- SrBaB<sub>2</sub>Se<sub>5</sub> [P1]: hybrid DFT (HSE06) calculated lowest direct band-gap energy E<sub>dir</sub> 2.961 eV
- SnSrN<sub>2</sub> [I-42d]: DFT (PBEsol) (remark: doubtful) average high-frequency dielectric constant 6.568, polarization-averaged long-wavelength refractive index 2.563
- Al<sub>6</sub>P<sub>2</sub>AsSb<sub>3</sub> [P3m1], at the lattice parameters of Ga<sub>6</sub>P<sub>2</sub>AsSb<sub>3</sub>: DFT (PBEsol) (remark: without LO-TO splitting) maximum zone-center phonon frequency (no LO-TO splitting) 436 cm⁻¹
- Ti2VMoN2 [Imm2], -2% uniaxial strain along [001]: hybrid DFT (HSE06) V/N 11.6 Å³ per atom
- potassium cyanamide [C2/m]: PET-OMat-S (machine-learned potential) V/N 18.8 Å³ per atom
- TiAg<sub>2</sub>MgS<sub>4</sub> [I-42m]: SevenNet-l3i5 (machine-learned potential) V/N 23.3 Å³ per atom
- Sc<sub>2</sub>CAs [P6<sub>3</sub>/mmc]: BEEF-vdW V/N 16.4 Å³ per atom
- Cd<sub>3</sub>STe<sub>2</sub> [Imm2]: hybrid DFT (HSE06) (remark: without LO-TO splitting) maximum zone-center phonon frequency (no LO-TO splitting) 260 cm⁻¹